Simulation summary

gaseous Mo(CO)5(thf)⁺, cation of: pentacarbonyl(tetrahydrofuran)molybdenum
functional: ωB97M-V//ωB97X-D3(BJ)
ground-state spin multiplicity (2S + 1): 2

gaseous Cr(OAc)3⁻, anion of: tris(acetato)chromium
functional: ωB97M-V//ωB97X-D3(BJ)
ground-state spin multiplicity (2S + 1): 5